Calculated properties

Crystal, Symmetry, Case, Functional, Energy of formation [eV]
InSb5Te9, P3m1, "neutral In-on-Sb antisite (In(Sb)) (site 3 of 5), 45-atom supercell, referenced to the pure elements", rVV10, -0.23